| compound | symmetry | system | method | remark | result |
|---|---|---|---|---|---|
| ZnAl$_5$O$_8$ | F$\bar{4}$3m, #216 | on the lattice of Fe5ZnO8 | PBEsol | - | near-Fermi-level density of states (DOS, window half-width ≈ 0.4 eV) 0.088 states/eV per atom |
| Fe$_6$LiGe$_3$Si | R3m, #160 | -1.2% uniaxial strain along [0001] | PBEsol | - | near-Fermi-level density of states (DOS, window half-width ≈ 0.4 eV) 0.770 states/eV per atom; spin polarisation in the vicinity of the Fermi level -40.58 %; largest on-site spin moment 1.831 μB |
| germanium carbide (GeC) | Pm, #6 | - | r2SCAN | - | near-Fermi-level density of states (DOS, window half-width ≈ 0.4 eV) 0.197 states/eV per atom |
| perovskite VSrO$_3$ | - | no spin | PBE | - | near-Fermi-level density of states (DOS, window half-width ≈ 0.4 eV) 0.343 states/eV per atom; ΔE with respect to the FM-initialized state 9.12 meV per V atom |
| As$_4$SeO | Pc, #7 | - | LDA | - | near-Fermi-level density of states (DOS, window half-width ≈ 0.4 eV) 0.315 states/eV per atom |
| Sn$_2$VMoS$_8$ | C2/m, #12 | - | PBEsol | - | near-Fermi-level density of states (DOS, window half-width ≈ 0.4 eV) 0.494 states/eV per atom |
| ZrNbO$_4$ | Pc, #7 | - | r2SCAN | - | near-Fermi-level density of states (DOS, window half-width ≈ 0.4 eV) 0.426 states/eV per atom |
| CrTlS$_2$ | R$\bar{3}$m, #166 | - | PBEsol | not the ground state; doubtful | near-Fermi-level density of states (DOS, window half-width ≈ 0.4 eV) 0.618 states/eV per atom |